DFT results

formula	space group	system	method	mean nearest-neighbour distance [Å]	z_max − z_min of the slab's atomic positions [Å]	shortest interatomic distance d_min [Å]
InGa2P3	I-4m2	(100) surface, 7.9 Å film	GGA-PBEsol	2.371	6.498	2.319
In5PAsSb3	R3m	(11-20) surface, 6.7 Å thick	GGA-PBEsol	2.682	5.228	2.516
antifluorite sodium selenide	-	(110) surface, 14.5 Å thick	r2SCAN meta-GGA	2.887	11.83	2.848
ordered K0.6Na0.4Cl	Immm	(010) surface, 9.1 Å thick	GGA-PBEsol	2.925	6.228	2.784
Nb2SC MAX phase	-	(11-20) surface, 8.2 Å thick	GGA-PBEsol	2.233	6.987	2.104
CsRbSnF6	P3m1	(11-20) surface, 12.4 Å thick	GGA-PBEsol	2.182	11.83	1.951
Cu6Zn	C2/m	(100) surface, 10.3 Å film	GGA-PBEsol	2.494	9.283	2.465
β-tin	-	(110) surface, 10.3 Å thick	GGA-PBEsol	2.966	8.079	2.949